BaAuP [Cmcm] by r²SCAN+rVV10 => Ba 5d PDOS at EF (states/eV/Ba atom) 0.013, Au 5d PDOS at EF (states/eV/Au atom) 0.001, P 3p PDOS at EF (states/eV/P atom) 0.010